DFT results

MoPNSe$_{3}$ (space group C2/m, no. 12) was studied in r²SCAN+rVV10, where its volume equals 19.7 Å³/atom. Within DFT-r2SCAN, TiCo5Bi (space group P3) is found to have a formation energy of -0.05 eV/atom. AgScO$_{2}$ (space group R$\bar{3}$m, no. 166) was studied in DFT-r2SCAN, where its density equals 6.12 g/cm³, its energy above competing phases equals 116 meV/atom and its cohesive energy equals 5.53 eV/atom. YMgZrN3 (space group Cmcm) was studied in DFT-r2SCAN, where its net magnetic moment equals 0.00 μB/atom.